First-principles data

tetragonal cadmium diarsenide (space group I4_122), ε_[001] = -0.8%, uniaxial; DFT-PBEsol; mean atomic volume 24.5 Å³ per atom
monoclinic Al2As3In2Sb (space group Cm); DFT-PBEsol; mean atomic volume 26.8 Å³ per atom
tetragonal AgCd2Pt (space group P4/mmm); r2SCAN+SOC; mean atomic volume 17.8 Å³ per atom
monoclinic aluminum sulfide (space group C2/m), biaxial ε_∥ = -2%, (001) plane; HSE06+D3(BJ); mean atomic volume 20.9 Å³ per atom